Calculated properties

1. TiW2NiB3 (C2/m): r2SCAN+rVV10 free-carrier plasma frequency along the direction where it is highest 3.41 eV, plasma frequency anisotropy ωp,max/ωp,min 1.17
2. Ta3Te2 (Cmme): r2SCAN+rVV10 free-carrier plasma frequency along the direction where it is highest 1.84 eV